formula; method; remark; result
film of orthorhombic SrSn(010) on hexagonal MoTe₂(0001); r²SCAN+rVV10; this method failed a lab check: work of separation; ideal work of separation (W_sep) 0.611 J/m2
CH/InSe van der Waals heterostructure; r²SCAN+rVV10 with HSE06 band edges; -; conduction-band edge of CH above that of InSe 3.01 eV
P-4m2 CdZnTe2(100) [zincblende (110)] on C2/m AlNbO4(001); r²SCAN+rVV10 with HSE06 band edges; -; "valence-band edge of CdZnTe₂ above that of AlNbO₄ 3.52 eV; conduction-band edge of CdZnTe₂ above that of AlNbO₄ -0.0680 eV"
monolayer WSSe (S side down) on graphite; r²SCAN+rVV10; -; "rigid work of separation 0.329 J/m2; equilibrium interlayer distance d_eq 3.44 Å; work function Φ of the contact 4.31 eV; vacuum level (VL) shift due to the added sheet -0.511 eV"
Pm-3m Mg3NF3(100) on Im-3 IrAs3(100); r²SCAN+rVV10 with HSE06 band edges; -; "valence-band edge of Mg₃NF₃ above that of IrAs₃ -3.09 eV; conduction-band edge of Mg₃NF₃ above that of IrAs₃ 1.66 eV"
film of cubic TmTl(111) on hexagonal AlTi₄N₃(0001); r²SCAN+rVV10; -; "ideal work of separation (W_sep) 2.96 J/m2; shortest distance across the interface 2.90 Å; contact potential -0.599 eV"
tetragonal MgAs₄(101) on an orthorhombic LaAsTe(100) substrate; r²SCAN+rVV10 with HSE06 band edges; -; "valence-band edge of MgAs₄ above that of LaAsTe -0.137 eV; conduction-band edge of MgAs₄ above that of LaAsTe 0.811 eV"
MoSe₂/ZrSSe van der Waals heterostructure; r²SCAN+rVV10; -; "adhesion energy 15.6 meV Å⁻²; van der Waals gap 3.49 Å; interface dipole -0.0860 eV"
film of tetragonal Ba₃SiO₅(110) on orthorhombic OsP₂(001); r²SCAN+rVV10; -; "ideal work of separation (W_sep) 1.53 J/m2; shortest distance across the interface 1.64 Å; interface dipole -3.34 eV"
film of cubic Pt(111) on trigonal V₆C₅(0001); r²SCAN+rVV10; -; "ideal work of separation (W_sep) 4.84 J/m2; shortest distance across the interface 1.92 Å; contact potential 0.331 eV"
ZrSSe/ZrS₂ van der Waals heterostructure; r²SCAN+rVV10; -; "adhesion energy 13.7 meV Å⁻²; van der Waals gap 3.35 Å; interface dipole -0.0125 eV"
film of cubic TaC(100) on tetragonal Ca₂ZnN₂(001); r²SCAN+rVV10; -; "shortest distance across the interface 1.98 Å; interface dipole 2.07 eV"